DFT results

Task: estimate the r2SCAN result for Al_Sn in ordered Sn0.25Si0.75C (P-43m) (1-in-8 replacement).
Answer: substitution energy E_sub -1.12 eV

Q: What does PBE give for ordered Sn0.5Si0.5C (P63mc)?
A: The volume per atom is 13.4 Å^3/atom.